HSE06 gives La substituting for Ta (site 1 of 2) in 6R-TaSe2 [R3m] (1 in 8) (remark: doubtful: the cells may differ in a second way, such as a distortion that only some of them made, so their differences needn't come from the stated change) a density of electronic states g(E) within roughly 0.4 eV on either side of the Fermi level of 0.348 states/eV per atom.
r²SCAN+D3(BJ) predicts that hafnium zirconium selenide (HfZr$_4$Se$_{10}$) [C2/m] (remark: doubtful) has an effective mass of electrons of 0.52 m_e.
mBJ gives Ca-site Ti (Ti$_\text{Ca}$) in calcium fluoride [Pnma] (1 in 8) a total magnetic moment per cell of 2 μ_B and a highest spin magnetic moment among all atomic sites of 1.827 μ_B.
MEAM (force field) predicts that an intermetallic Fe$_4$Co$_4$Ni$_5$(100) slab [I4/m] (13.4 Å film) has a surface energy of 2.27 J m⁻².
mBEEF predicts that the (101) surface of BaCo2B2 [I4/mmm] (13.7 Å film) has a density of electronic states g(E) within roughly 0.2 eV on either side of the Fermi level of 0.409 states/eV per atom.
HSE06 gives the (100) surface of Cd2Zn3S4Se [I-4m2] (5.9 Å film) a valence band maximum below the vacuum level of 6.22 eV.
r²SCAN+D3(BJ) predicts that indium aluminum sulfide (InAlS$_3$) [C2/m] has a ΔE$_f$ of -0.99 eV/atom.
r²SCAN predicts that the (100) surface of TaNb6 [I4/mmm] (6.5 Å film) (remark: doubtful: the cells may differ in a second way, such as a distortion that only some of them made, so their differences needn't come from the stated change) has a work function of 3.65 eV.
GGA-PBEsol gives a Ga$_4$AlPSb$_4$(100) slab [Imm2] (4.2 Å film) an E$_{vac}$ − E$_{CBM}$ of 4.26 eV.
r²SCAN+rVV10 gives In substituting for Sn in Sr4SnO6 [R-3c] (1 in 4) a total magnetic moment per cell of 1 μ_B and a highest spin magnetic moment among all atomic sites of 0.118 μ_B.
r²SCAN gives Ga$_4$Al$_4$ON$_7$ [Cm] (far pair) a calculated widest gap in the density of states around E$_F$ of 2.411 eV and a calculated occupied-unoccupied gap of 0.000 eV.
r²SCAN predicts that Au-site Cu (Cu$_\text{Au}$) in intermetallic Be$_{12}$Au [I4/mmm] (1 in 4) has an energy of substitution of 0.26 eV.
r²SCAN+SOC gives intermetallic PtPd$_6$Cu [P4/mmm] a density of electronic states g(E) within roughly 0.4 eV on either side of the Fermi level of 1.359 states/eV per atom.
r²SCAN+rVV10 predicts that Al-site Pd (Pd$_\text{Al}$) in aluminum nitride [F$\bar{4}$3m] (1 in 27) has a total magnetic moment per cell of 3 μ_B and a highest spin magnetic moment among all atomic sites of 1.096 μ_B.
r²SCAN predicts that an intermetallic Ti$_2$Ag$_3$(110) slab [P4/nmm] (7.1 Å film) has a magnetization M of 0.46 μB/atom.
HSE06 predicts that thallium copper bismuth chloride (TlCuBiCl$_6$) [C2] (remark: doubtful) has a calculated widest gap in the density of states around E$_F$ of 2.156 eV.